DFT results

Formula, Symmetry, Case, Method, Remark, Magnetic moment [μ_B/atom], lab value
L10 PdMn, P4/mmm, -, r2SCAN, not the ground state, 2.30, -
tetragonal FeMnLa2O6, "P4/mmm, #123", -, PBE, -, 0.65, -
PtCoNi2, R3m, -, PBEsol, -, 0.85, -
tetragonal CoAl, "P4/nmm, #129", -, PBEsol, -, 0.49, -
Nd2PtO4, Fmmm, -, PBEsol, -, 0.00, -
trigonal VWS3Se, "P3m1, #156", -, r2SCAN+D3(BJ)-ATM, -, 0.15, -
cubic GaMn3, "Fm-3m, #225", constrained to the Mn3Si lattice, PBE, -, 0.72, "unstrained GaMn3 (tetragonal D0_22, I4/mmm): saturation moment per atom 0.25 μB (approximate value)"
tetragonal CrN, "I4/mmm, #139", "(001) biaxial strain, ε = -4.5%", PBEsol, -, 0.00, -
orthorhombic NbMoHf2O8, "Amm2, #38", -, PBEsol, -, 0.08, -
hexagonal Mn3NiAg2O8, "P63mc, #186", -, PBE+U, -, 0.79, -
orthorhombic NiFeB2, "Amm2, #38", "+0.75% shear, axes [001] and [010]", r2SCAN, -, 0.35, -
tetragonal TaCrC2, "P4/mmm, #123", -, r2SCAN+rVV10, -, 0.62, -